optB86b-vdW predicts that a C dopant on a S site in 2H-TaS2 (1 in 16) has a density of states within about 0.4 eV of the Fermi level of 0.470 states/eV per atom.
DFT (r2SCAN) gives a neutral Al monovacancy (5-fold site) in Al3In5Ba2 [P-4m2] (30-atom cell) a density of states within about 0.4 eV of the Fermi level of 0.329 states/eV per atom.
hybrid DFT (HSE06) predicts that a neutral Pd monovacancy in AuPd2Ca4 [R-3m] (28-atom cell) has a density of states within about 0.4 eV of the Fermi level of 0.428 states/eV per atom.
DFT (LDA) gives Zn3PdY3Si2 [P31m] a density of states within about 0.4 eV of the Fermi level of 0.438 states/eV per atom.
r2SCAN+rVV10 predicts that a neutral Zn vacancy in ZnB2CrO6 [R-3] (40-atom cell) has a density of states within about 0.4 eV of the Fermi level of 0.188 states/eV per atom, a spin polarisation near the Fermi level of 99.75 %, a net spin moment of the cell of 6 μB and a largest spin moment on one atom of 1.966 μB.
TM predicts that a S dopant on a N site in Sc3N2 [R-3m] (1 in 14) has a density of states within about 0.4 eV of the Fermi level of 0.589 states/eV per atom.
DFT (LDA) predicts that Al3Sc9N2 [P-3m1] has a density of states within about 0.4 eV of the Fermi level of 0.773 states/eV per atom.
DFT (r2SCAN) gives a Pd dopant on a Co site (14-fold site) in rhombohedral Co17Y2 (1 in 34) a density of states within about 0.4 eV of the Fermi level of 0.884 states/eV per atom, a spin polarisation near the Fermi level of -66.86 %, a net spin moment of the cell of 55.93 μB and a largest spin moment on one atom of 1.955 μB.
hybrid DFT (HSE06) gives Pt2GeSn [Pmmn] a density of states within about 0.4 eV of the Fermi level of 0.306 states/eV per atom.
DFT (PBEsol) predicts that Bi3In4Au3 [P3m1] has a density of states within about 0.4 eV of the Fermi level of 0.410 states/eV per atom.
DFT (r2SCAN) predicts that Cu substituting for Pd in BaPdAg2Ga4 [R-3m] (1 in 4) has a density of states within about 0.4 eV of the Fermi level of 0.378 states/eV per atom.
DFT (r2SCAN) predicts that a Li dopant on an Ag site (next to 12 Ag) in Ag5Zr [C2/m] (1 in 30) has a density of states within about 0.4 eV of the Fermi level of 0.430 states/eV per atom.
hybrid DFT (HSE06) predicts that AlNi3YB [P6/mmm] has a density of states within about 0.4 eV of the Fermi level of 0.434 states/eV per atom.
DFT (PBEsol) gives N substituting for O in CdO [Fm-3m] (1 in 16) a density of states within about 0.4 eV of the Fermi level of 0.297 states/eV per atom.
r2SCAN+SOC gives a Ta dopant on a Ti site in Nb2Ti [I4/mmm] (1 in 9) a density of states within about 0.4 eV of the Fermi level of 1.510 states/eV per atom.
HSE03 gives a Ge dopant on an In site in InZnAuBa [R3m] (1 in 8) a density of states within about 0.4 eV of the Fermi level of 0.574 states/eV per atom.
DFT (r2SCAN) predicts that Hf3Sc2YCN5 [Cm] has a density of states within about 0.4 eV of the Fermi level of 0.179 states/eV per atom and an energy of mixing from YSc2Hf3N6 and YSc2Hf3C6 in the C2/m structure of -70.88 meV/atom.
DFT (PBEsol) predicts that GaAlY4Ca2O2 [I4/mmm] has a density of states within about 0.4 eV of the Fermi level of 0.413 states/eV per atom, a shear modulus (Hill average) of 58.01 GPa, a Young's modulus (Hill average) of 140.3 GPa, a highest zone-centre vibration of the computed cell of 422.0 cm⁻¹, an energy of mixing from CaY2AlO and CaY2GaO in the P4/mmm structure of 0.298 meV/atom and a Poisson's ratio (Hill average) of 0.209.
DFT (r2SCAN) gives a Zr dopant on a Ta site (site 2 of 2) in Ru6NbTa2Ti3 [P4mm] (1 in 4) a density of states within about 0.4 eV of the Fermi level of 0.904 states/eV per atom.
r2SCAN+SOC gives a neutral B interstitial in TaWRu6 [P4/mmm] (32-atom cell) a density of states within about 0.4 eV of the Fermi level of 0.867 states/eV per atom.
r2SCAN-L predicts that a P dopant on a Te site (site 2 of 3) in a sheet of TaHf2S3Te3 (1 in 9) has a density of states within about 0.4 eV of the Fermi level of 0.342 states/eV per atom.
r2SCAN+SOC predicts that Si substituting for Ga (6-fold site) in Ca3Cu2Ga9 [Immm] (11.1% Si) has a density of states within about 0.4 eV of the Fermi level of 0.291 states/eV per atom.
DFT (PBEsol) gives a C dopant on a N site in InSc3N2 [P6_3/mmc] (1 in 12) (remark: doubtful) a density of states within about 0.4 eV of the Fermi level of 0.357 states/eV per atom.
optB88-vdW gives Sb substituting for Bi in Ag4SnBi [F-43m] (1 in 4) a density of states within about 0.4 eV of the Fermi level of 0.335 states/eV per atom.
DFT (r2SCAN) gives Zn2Pd8Sb [C2/m] a density of states within about 0.4 eV of the Fermi level of 0.421 states/eV per atom.
DFT (r2SCAN) predicts that AgPd5Y2 [I4/mmm] has a density of states within about 0.4 eV of the Fermi level of 0.167 states/eV per atom.
DFT (PBEsol) predicts that a Ca dopant on a Gd site in InPd2Gd [Fm-3m] (1 in 8) has a density of states within about 0.4 eV of the Fermi level of 0.577 states/eV per atom, a spin polarisation near the Fermi level of -3.15 %, a net spin moment of the cell of 50.15 μB and a largest spin moment on one atom of 6.998 μB.
hybrid DFT (HSE06) gives Sn substituting for Cu in CuO [P42/mmc] (1 in 16) a density of states within about 0.4 eV of the Fermi level of 0.380 states/eV per atom.
HSE03 gives Al2Y3S6 [C2/m] a density of states within about 0.4 eV of the Fermi level of 0.441 states/eV per atom.
optB88-vdW gives a neutral As monovacancy (site 2 of 3) in NbTa5As3P3 [P3m1] (36-atom cell) a density of states within about 0.4 eV of the Fermi level of 0.296 states/eV per atom.
hybrid DFT (HSE06) gives a neutral Ge antisite on the Pd site in PdLa2Ge2 [C2/m] (30-atom cell) a density of states within about 0.4 eV of the Fermi level of 0.444 states/eV per atom.
HSE12s gives a Sn dopant on a Zn site in AlZnY2 [Amm2] (1 in 6) a density of states within about 0.4 eV of the Fermi level of 0.752 states/eV per atom.